Simulation summary

compound	space group	measured	method	remark	computed Eg [eV]
KBiTi2O6	R3	K0.5Bi0.5TiO3 (alloy, P4mm): optical gap 3.01 eV (ceramic, direct-gap Tauc plot, UV-visible Tauc plot)	DD-RSH-CAM with spin-orbit coupling	-	4.7
SrO2	I4/mmm	-	HSE06	-	4.7
BeAl2O4	R-3	BeAl2O4 (chrysoberyl, Pnma): band gap 9.0 eV (single crystal)	HSE06	-	6.6
TbCrO4	I41/amd	-	r2SCAN+rVV10	4f levels left out	0.0
AlSiPN4	R-3	-	r2SCAN	-	4.8
Na3Ba2SrTi3Ta3O18	P3m1	-	DD-r2SCANH with spin-orbit coupling	-	4.0
Mg4P6ON12	I-43m	-	HSE06	-	5.3
BeAlAsSe	R3m	-	HSE06	-	2.2